Calculated properties

Q: What does SevenNet-0 (machine-learned potential) give for Ba4Hf2Zr2S11O [I4/mmm] (remark: doubtful: the cell and its end members may not have kept one structure)?
A: The energy relative to the composition-weighted average of Ba2HfZrO6 and Ba2HfZrS6 in their P4/mmm forms is -3.282 meV per atom.